Computed values

formula; symmetry; case; functional; remark; result
Ac4Se2TeSH4; C2/m; -; PET-OMat-S+D3(BJ) (machine-learned potential); -; V/N 21 Å3/atom
Pt₂PdAl; Fmmm; neutral palladium on the platinum site (PdPt) (12-fold site), 32-atom simulation cell; DFT-r2SCAN; -; electronic density of states near the Fermi level (within about 0.4 eV) 0.527 states/eV per atom
Sr₂Pt₂Sb₃As; Amm2; -; PET-OMat-S (machine-learned potential); doubtful: the cell and its end members may not have kept one structure; energy relative to the composition-weighted average of SrPtAs₂ and SrPtSb₂ in their Cmcm forms 0.685 meV/atom
beta-SnTe; -; iron substitutional on tin (FeSn), substituted fraction x = 1/16; SevenNet-l3i5 (machine-learned potential); -; substitution energy 1.6 eV
Cd2SSe; Cm; neutral Cd vacancy (site 3 of 4), 32-atom cell, from the pure elements; DFT-PBEsol; -; defect formation energy 3.6 eV
Rb₂NbBr₂I₄; C2/m; -; DFT-HSE06; doubtful: it includes the strain energy of another functional's geometry; formation energy -1.2 eV atom⁻¹
HoOF; R-3m; -; DFT-PBEsol; -; maximum local spin moment 3.863 μB
Sc4Nb4BiAs3; Amm2; -; PBEsol+DMFT; -; "maximum PM-phase persistent d-shell moment 0.090 μB; largest instantaneous d-shell moment m_inst 1.713 μB; ratio of the quasiparticle effective mass to the band mass 1.052"